| formula | space group | theory | conduction-band-edge exchange splitting ΔE_ex (G₀W₀/HSE06 + SOC) [eV] | QP band gap E_g (G0W0/HSE06, with SOC) [eV] | energy of the lowest unoccupied d state above the CBM (G0W0 on HSE06, with SOC) [eV] |
|---|---|---|---|---|---|
| Ba2SrY2Cu2PtO10 | C2/m | spin-polarised G0W0 from HSE06 (with r2SCAN+U's spin-orbit coupling added) | 0.00 | 4.28 | 0.00 |
| YMoO3 | Pnma | spin-polarised G0W0 from HSE06 (with r2SCAN+U's spin-orbit coupling added) | 0.00 | 3.19 | 0.00 |
| SrCuO2 | Cmcm | spin-polarised G0W0 from HSE06 (with r2SCAN+U's spin-orbit coupling added) | 0.00 | 4.42 | 0.00 |